First-principles data

compound, space group, method, "ε″ (interband, 3 eV)", "ε″ (interband, 5 eV)"
Sc5Co4Ru, P4/mmm, DFT-r2SCAN, 15, 12